DFT results

At the DFT-r2SCAN level, an N vacancy near the interface of Si3N4 on the polar faces of GaN (1.4 Å into the GaN from interface 1, the Ga face, (0001), of GaN against Si3N4) (remark: one site in one model; shallow levels aren't counted; the defect moves or rebonds away from this site) shows a most stable defect charge state with the Fermi energy at the valence-band maximum of GaN of 1 e and a lowest-energy charge state with the Fermi level at the GaN CBM of -1 e.

At the HISS level, the N_O substitutional defect near the Al2O3/GaN(0001) interface (1.1 Å inside the a-Al2O3 layer, measured from interface 2 with the N-face (000-1) of GaN, site bonded to 3 Al atoms) (remark: one site in one model; shallow levels aren't counted) shows a most stable defect charge state with the Fermi energy at the valence-band maximum of GaN of 1 e and a lowest-energy charge state with the Fermi level at the GaN CBM of -1 e.

According to DFT-r2SCAN, an O vacancy with 2 N in place of 2 O beside it near the interface of Al2SiO5 on GaN(0001) (interface 1 between GaN (Ga face, (0001)) and amorphous Al2SiO5, 0.8 Å into the Al2SiO5) (remark: one site in one model; shallow levels aren't counted; involves a charge at which two N have bonded as N2 or its anion; the defect moves or rebonds away from this site; includes a wider rearrangement of the stack; its depth differs with its charge) has a most stable defect charge state with the Fermi energy at the valence-band maximum of GaN of 4 e and a lowest-energy charge state with the Fermi level at the GaN CBM of -2 e.

At the HISS level, an interstitial O atom near the interface of SiO2 with GaN(1-100) (5.4 Å into the GaN from interface 1, bonded to 4 Ga at charge +2, bonded to 1 Ga + 1 N at charge 0) (remark: one site in one model; shallow levels aren't counted; includes a wider rearrangement of the stack; the defect moves or rebonds away from this site) shows a most stable defect charge state with the Fermi energy at the valence-band maximum of GaN of 2 e and a lowest-energy charge state with the Fermi level at the GaN CBM of 0.00 e.